{"compound": "monoclinic NaO₂F₂", "space_group": "C2/m", "method": "HSE06", "ΔEf [eV atom⁻¹]": -0.81}
{"compound": "MgCd3Te2S2", "space_group": "Fmm2", "method": "r2SCAN+rVV10+SOC", "ΔEf [eV atom⁻¹]": -0.80}
{"compound": "hexagonal V₂Se₃Te", "space_group": "P6̄m2", "method": "LDA", "remark": "doubtful: it includes the strain energy of another functional's geometry", "ΔEf [eV atom⁻¹]": -0.54}
{"compound": "orthorhombic Mg₃CdO₄", "space_group": "Cmmm", "method": "MACE-MPA-0 (machine-learned potential)", "ΔEf [eV atom⁻¹]": -2.35}
{"compound": "Zr3ScAg4Ga4", "space_group": "C2/m", "method": "r2SCAN", "ΔEf [eV atom⁻¹]": -0.37}
{"compound": "rhombohedral LuFClI", "space_group": "R3m", "method": "rVV10", "ΔEf [eV atom⁻¹]": -2.72}
{"compound": "tetragonal HfZrSn₂Te₈", "space_group": "I4̄m2", "method": "LDA", "ΔEf [eV atom⁻¹]": -0.27}
{"compound": "Ti2TaAl3", "space_group": "Cmmm", "method": "PET-OMat-S (machine-learned potential)", "ΔEf [eV atom⁻¹]": -0.36}
{"compound": "monoclinic HPbOI", "space_group": "C2/m", "method": "LDA", "ΔEf [eV atom⁻¹]": -1.37}
{"compound": "trigonal Cd₃ZnS₂Se₂", "space_group": "P3m1", "method": "r2SCAN", "ΔEf [eV atom⁻¹]": -0.80}
{"compound": "tetragonal Sc₂RuNi", "space_group": "P4/mmm", "method": "r2SCAN+rVV10", "remark": "doubtful: it includes the strain energy of another functional's geometry", "ΔEf [eV atom⁻¹]": -0.59}
{"compound": "rhombohedral GaAl₆P₄As₃", "space_group": "R3m", "method": "LDA", "ΔEf [eV atom⁻¹]": -0.51}
{"compound": "hexagonal Pt₃Sb", "space_group": "P6₃/mmc", "method": "SevenNet-0 (machine-learned potential)", "ΔEf [eV atom⁻¹]": -0.12}
{"compound": "tetragonal TiCo₄Ag₃", "space_group": "I4/mmm", "method": "optB88-vdW", "remark": "doubtful: it includes the strain energy of another functional's geometry", "ΔEf [eV atom⁻¹]": 0.26}
{"compound": "tetragonal In₄LaCd", "space_group": "P4/mmm", "method": "HSE06", "ΔEf [eV atom⁻¹]": -0.25}
{"compound": "rhombohedral In₅N₂P₂As", "space_group": "R3m", "method": "PBEsol", "ΔEf [eV atom⁻¹]": 0.06}
{"compound": "monoclinic Ra₄S₃O", "space_group": "C2/m", "method": "r2SCAN", "ΔEf [eV atom⁻¹]": -2.22}
{"compound": "tetragonal Mg₂BC₂", "space_group": "I4/mmm", "method": "HSE06", "ΔEf [eV atom⁻¹]": 0.20}
{"compound": "MgSnF6", "space_group": "R-3", "method": "PBEsol", "ΔEf [eV atom⁻¹]": -2.91}
{"compound": "orthorhombic Sr₂BeAs₂", "space_group": "Cmc2₁", "method": "HSE06", "ΔEf [eV atom⁻¹]": -1.01}
{"compound": "Y2Zn", "space_group": "I4/mcm", "method": "HSE06", "remark": "doubtful: it includes the strain energy of another functional's geometry", "ΔEf [eV atom⁻¹]": -0.19}
{"compound": "tetragonal W₅TaAl₂", "space_group": "P4̄m2", "method": "r2SCAN", "ΔEf [eV atom⁻¹]": -0.13}
{"compound": "cubic PdMn₇", "space_group": "Fm3̄m", "method": "MS-PBEl", "remark": "doubtful", "ΔEf [eV atom⁻¹]": 0.20}
{"compound": "trigonal BaMgPd₂In₂", "space_group": "P3̄m1", "method": "PET-OMAD-S (machine-learned potential)", "ΔEf [eV atom⁻¹]": -0.57}
{"compound": "cubic CsO₄Cl", "space_group": "F4̄3m", "method": "SevenNet-l3i5 (machine-learned potential)", "ΔEf [eV atom⁻¹]": -0.64, "measured": "CsO4Cl (orthorhombic, Pnma): formation enthalpy -443 kJ/mol"}
{"compound": "tetragonal Ta₂Ti₂GeSi", "space_group": "P4mm", "method": "SevenNet-0 (machine-learned potential)", "ΔEf [eV atom⁻¹]": -0.56}
{"compound": "rhombohedral AuSn₂Sb", "space_group": "R3̄m", "method": "LDA", "ΔEf [eV atom⁻¹]": -0.11}
{"compound": "Pt6In2N", "space_group": "Fm-3m", "method": "HSE06", "ΔEf [eV atom⁻¹]": -0.04}
{"compound": "Ta4AlGe", "space_group": "I422", "method": "r2SCAN+SOC", "ΔEf [eV atom⁻¹]": -0.33}
{"compound": "trigonal Pt₂Zn₂Si", "space_group": "P3̄m1", "method": "SevenNet-0 (machine-learned potential)", "ΔEf [eV atom⁻¹]": -0.57}
{"compound": "hexagonal Mo₅WH₆", "space_group": "P6̄2m", "method": "HSE06", "ΔEf [eV atom⁻¹]": 0.05}
{"compound": "K2AlTlI6", "space_group": "R3", "method": "PBEsol", "ΔEf [eV atom⁻¹]": -1.11}